Calculations on YInN2 in R-3m with HSE06 yield a computed electronic band gap of 2.7 eV. With PBE, we obtain for Ba4CaZr5O15 in Cmmm (+1% uniaxial strain along [001]) a computed electronic band gap of 3.2 eV. Calculations on Mn3Co in P4/mmm with r²SCAN yield a computed electronic band gap of 0.0 eV. With HSE06@PBE, we obtain for SrCaHfZrO6 in F-43m a computed electronic band gap of 5.4 eV. With HSE06@PBE, we obtain for Al3B5N8 in Cm (-2% uniaxial strain along [100]) a computed electronic band gap of 4.5 eV. With revTPSS, we obtain for a freestanding sheet of C (+1% biaxial strain in its plane) a computed electronic band gap of 0.0 eV. With PBEsol, we obtain for K3As in Fm-3m (+2% biaxial strain in the (110) plane, other dimensions held) a computed electronic band gap of 0.5 eV. With r2SCAN+rVV10, we obtain for ordered NbS1.5Te0.5 in P3m1 a computed electronic band gap of 0.0 eV. Experimentally, In0.25Ga0.75As (alloy, F-43m) has a band gap of 1.18 eV (film, strained on GaAs, optical measurement). Calculations on InGa3As4 in P-43m with GW (G0W0 from PBE) yield a computed electronic band gap of 0.9 eV. With PBEsol, we obtain for Mg2GeSiO6 in Cc (-2.4% biaxial strain in the (010) plane) a computed electronic band gap of 3.4 eV. With r²SCAN, we obtain for Cs3La3Si2Br4 in Cc (on the lattice of Cs3La3Si2I4) a computed electronic band gap of 0.9 eV. Calculations on RuIr in P4/mmm (+2.25% biaxial strain in the (001) plane, other dimensions held) with PBEsol yield a computed electronic band gap of 0.0 eV. With HSE06@PBE, we obtain for ordered MoSe1.25Te0.75 in P3m1 (+2.4% biaxial strain in the (0001) plane) a computed electronic band gap of 0.7 eV. Calculations on Al3P2As in Imm2 (on the lattice of Ga3P2As) with PBE yield a computed electronic band gap of 1.6 eV. As measured, unstrained CaTiO3 (orthorhombic, Pnma) has a band gap of 3.6 eV. With PBEsol, we obtain for tetragonal CaTiO3 in I4/mcm (+2.25% uniaxial strain along [100], other dimensions held) a computed electronic band gap of 2.2 eV. With HSE06@PBE, we obtain for Ga2AlAs3 in P63mc a computed electronic band gap of 1.2 eV. With PBE, we obtain for Li2SrNb2O7 in Cmcm (-0.75% biaxial strain in the (001) plane) a computed electronic band gap of 1.8 eV. With PBE0, we obtain for CuInHfTiO6 in R3 a computed electronic band gap of 3.2 eV. Calculations on Sr2AlBiO6 in Fm-3m (at 9 GPa) with r²SCAN (remark: doubtful) yield a computed electronic band gap of 1.3 eV. Calculations on Pb4SSeTe2 in Pmm2 (-0.8% biaxial strain in the (001) plane) with r²SCAN yield a computed electronic band gap of 0.7 eV. With HSE06@PBE, we obtain for SbBN2 in P-3m1 a computed electronic band gap of 2.4 eV. With r²SCAN, we obtain for Ge2SbAlTe5 in P3m1 (at 6 GPa) a computed electronic band gap of 0.0 eV. With GW (G0W0 from PBE), we obtain for BaCaTi2O6 in I4mm a computed electronic band gap of 3.8 eV. With HSE06@PBE, we obtain for ordered Zr0.5Hf0.5O2 in Cmmm a computed electronic band gap of 5.6 eV.